According to DFT-r2SCAN, MnNi4Ir (space group #65) has a N(EF) of 0.78 per eV per atom.
According to DFT-r2SCAN, Ba2Au4GaSn3 (space group P-4m2) has a Drude plasma frequency of 4.74 eV, an RMS Fermi velocity of 7.07 ×10⁵ m/s, a ρλ of 16.1 ×10⁻¹⁶ Ω m², a min. plasma freq. of 3.67 eV, a plasma frequency along the direction where it is highest of 5.19 eV and a best-axis ρλ of 13.4 ×10⁻¹⁶ Ω m².
At the DFT-r2SCAN level, Li4NI (space group #57) shows a ΔE_hull of 28 meV atom⁻¹, a cohesion energy of 2.81 eV per atom, a density ρ of 2.59 g/cm^3 and a ΔHf (incl. SOC) of -0.749 eV per atom.
At the DFT-r2SCAN level, La21Mn8C12Sb7 (space group #225) shows a shortest Mn–C bond length of 1.99 Å, a shortest La–C bond length of 2.55 Å and a shortest La–Sb bond length of 3.42 Å.
According to DFT-r2SCAN, MnFe4B2P (space group #140) has an elastic shear modulus of 121 GPa, a Young's modulus E of 301 GPa, a Poisson's ratio ν of 0.24, a density ρ of 7.05 g/cm^3, a hydrostatic bulk modulus of 193 GPa and an A^U of 0.11.
At the DFT-r2SCAN level, LiAg2Al (space group #225) shows an imaginary part of the dielectric constant due to interband transitions at 3 eV of 11 and an imaginary part of the dielectric constant due to interband transitions at 5 eV of 3.7.
At the r2SCAN+rVV10 level, Ca3PbPo4 (space group #47) shows a conduction-band effective mass of 0.14 mₑ.
According to DFT-r2SCAN, Ti2S3 (space group #12) has a number of 3d electrons per titanium atom in filled states of 2.8, a centroid of the occupied Ti 3d PDOS (EF = 0) of -3.26 eV, a number of 3p electrons per sulfur atom in filled states of 4.6 and a centroid of the occupied S 3p PDOS (EF = 0) of -4.32 eV.